Calculated properties

* Ir(100) surface carrying 27.2 adsorbed fluorine atoms per nm², with no termination before adsorption, A = 1.18 nm² per surface cell: r²SCAN+rVV10 (remark: a rebuilt layer, which a real surface needn't reach; from a provisional projection) pre-modification mean ICOHP of intact back bonds to Ir for lifted surface Ir coordinated by 6 added F -1.69 eV, mean ICOHP of the surviving back bonds to iridium after modification, for a lifted surface iridium atom bonded to 6 of the added fluorine atoms -0.06 eV